{"compound": "Pt9ZnAl2", "space_group": "P4/mmm", "method": "r²SCAN", "elastic stiffness constant C11 [GPa]": 329, "elastic stiffness constant C12 [GPa]": 201, "elastic stiffness constant C13 [GPa]": 201, "elastic stiffness constant C33 [GPa]": 329, "elastic stiffness constant C44 [GPa]": 115, "elastic stiffness constant C66 [GPa]": 114}
{"compound": "K2MnO4", "space_group": "Pnma, no. 62", "method": "r2SCAN+U", "elastic stiffness constant C44 [GPa]": 5.8, "elastic stiffness constant C55 [GPa]": 18.2, "elastic stiffness constant C66 [GPa]": 16.5}
{"compound": "TaBe3", "space_group": "R-3m", "method": "r²SCAN", "elastic stiffness constant C11 [GPa]": 360, "elastic stiffness constant C12 [GPa]": 67.8, "elastic stiffness constant C13 [GPa]": 79.2, "elastic stiffness constant C33 [GPa]": 357, "elastic stiffness constant C44 [GPa]": 163, "elastic stiffness constant C14 [GPa]": -4.3}
{"compound": "HfZrO4", "space_group": "P21", "method": "r²SCAN", "elastic stiffness constant C46 [GPa]": -1.6}